DFT results

hexagonal AlN (space group P6<sub>3</sub>mc, #186), wurtzite, equibiaxial tensile strain in the (10-10) plane, out-of-plane stress relaxed | r²SCAN | small-strain biaxial modulus: 432 GPa
HfO2 (space group P21/c), baddeleyite structure, axes a < b < c, β = 100°, in biaxial tension in (001), equal strains in the plane, free along its normal | r²SCAN | small-strain biaxial modulus: 448 GPa
cubic Si (space group Fd-3m, #227), isotropic in-plane tensile strain, (100) orientation, out-of-plane lattice spacing optimized | r²SCAN | small-strain biaxial modulus: 185 GPa
rhombohedral Al<sub>2</sub>O<sub>3</sub> (space group R-3c, #167), corundum structure, equibiaxial tensile strain in the (11-20) plane, out-of-plane stress relaxed | r²SCAN | small-strain biaxial modulus: 548 GPa
Ge (space group Fd-3m), in biaxial tension in (100), equal strains in the plane, free along its normal | r²SCAN | small-strain biaxial modulus: 138 GPa
cubic Al (space group Fm-3m, #225), isotropic in-plane tensile strain, (110) orientation, out-of-plane lattice spacing optimized | r²SCAN | small-strain biaxial modulus: 166 GPa
tetragonal WSi<sub>2</sub> (space group I4/mmm, #139), C11b structure, equibiaxial tension in the (001) plane, out-of-plane stress relaxed | r²SCAN | small-strain biaxial modulus: 540 GPa
hexagonal Si<sub>3</sub>N<sub>4</sub> (space group P6<sub>3</sub>/m, #176), β-Si<sub>3</sub>N<sub>4</sub> structure, equibiaxial tensile strain in the (10-10) plane, out-of-plane lattice relaxed | r²SCAN | small-strain biaxial modulus: 510 GPa
NiAl (space group Pm-3m), in biaxial tension in (110), equal strains in the plane, free along its normal | r²SCAN | small-strain biaxial modulus: 362 GPa
Cu (space group Fm-3m), in biaxial tension in (100), equal strains in the plane, free along its normal | r²SCAN | small-strain biaxial modulus: 141 GPa